[r²SCAN+SOC] LaAgSb2 (#129), conduction electrons (remark: The undoped crystal's own electrons and holes change the coefficient by 10 μV/K or more up to 10²¹ per cm³ at 300 K, up to 10²¹ at 600 K and up to 10²¹ at 900 K, and the second set's often at heavier doping and lower temperature too. Those values, of which some even have their sign reversed, hang on the overlap, and on giving electrons and holes the same relaxation time. r2SCAN can close a real gap): absolute Seebeck coefficient S(T = 600 K) at doping level N = 1e+18 cm⁻³ = -28 μV K⁻¹, absolute Seebeck coefficient S(T = 600 K) at doping level N = 1e+19 cm⁻³ = -28 μV K⁻¹, absolute Seebeck coefficient S(T = 600 K) at doping level N = 1e+20 cm⁻³ = -25 μV K⁻¹, absolute Seebeck coefficient S(T = 600 K) at doping level N = 1e+21 cm⁻³ = -4 μV K⁻¹
[HSE06+SOC] Bi3O2S3 (#139), holes: largest ratio of power factor to scattering time at 300 K = 22 ×10¹⁰ W/(m K² s), largest ratio of power factor to scattering time at 600 K = 39 ×10¹⁰ W/(m K² s), largest ratio of power factor to scattering time at 900 K = 52 ×10¹⁰ W/(m K² s)
[r²SCAN+SOC] Ba4GdSbO8 (#65): gadolinium orbital moment m_orb for S ∥ c = 0.018 μB, Gd orbital moment for magnetization along the a axis = 0.019 μB
[r²SCAN+SOC] NiRhPt6 (#123): nickel orbital moment m_orb for S ∥ c = 0.037 μB, rhodium orbital moment m_orb for S ∥ c = 0.009 μB, Ni orbital moment for magnetization along [110] = -0.016 μB, Rh orbital moment for magnetization along [110] = 0.034 μB
[r²SCAN+SOC] FeZn5 (#8): MAE density = 0.19 MJ/m³, magnetic anisotropy energy (MAE) = 0.096 meV per magnetic atom, magnetic anisotropy field H_K = 1.4 T, hardness parameter κ = 1.47, theoretical (BH)_max = 22 kJ/m³
[HSE06+SOC] PtGeSe3 (#12): intrinsic thermopower along the most conductive direction at 600 K = -314 μV K⁻¹, S (undoped, second-best conducting axis, 600 K) = -801 μV K⁻¹, undoped Seebeck coefficient along the third-best conducting direction at 600 K = -240 μV K⁻¹
[r²SCAN+SOC] Sr8Cu3In4N5 (#71), holes (remark: The undoped crystal's own electrons and holes change the coefficient by 10 μV/K or more up to 10²⁰ per cm³ at 300 K, up to 10²¹ at 600 K and up to 10²¹ at 900 K, and the second set's often at heavier doping and lower temperature too. Those values, of which some even have their sign reversed, hang on the overlap, and on giving electrons and holes the same relaxation time. r2SCAN can close a real gap): absolute Seebeck coefficient S(T = 900 K) at doping level N = 1e+18 cm⁻³ = 8 μV K⁻¹, absolute Seebeck coefficient S(T = 900 K) at doping level N = 1e+19 cm⁻³ = 8 μV K⁻¹, absolute Seebeck coefficient S(T = 900 K) at doping level N = 1e+20 cm⁻³ = 9 μV K⁻¹
[r²SCAN+SOC] CoPdAl2 (P4/mmm): MAE density = -0.13 MJ/m³, magnetic anisotropy energy (MAE) = -0.042 meV per magnetic atom